DFT results

formula & system & theory & remark & lg D$_{defect}$ (D in cm²/s, 300 °C, along [$\bar{1}$10]) \\
\hline
Si monovacancy on the mixed Mo–Si termination of C11b MoSi$_2$(110) & ideal cut & r2SCAN + transition-state theory with r2SCAN vibrations & this method missed its lab check on pure metals' adatoms; this ideal face wouldn't be stable in equilibrium & -8.2 \\